Simulation summary

formula & system & theory & remark & quadrupole coupling C_Q of ⁶⁷Zn [MHz] \\
\hline
a-InGaZnO4 & Zn atom (bonded to 5 O at 1.92 to 2.49 Å), pristine structure from quench run 3 & r2SCAN with semicore states & such values missed their lab check; a learned potential made the glass & -14.6 \\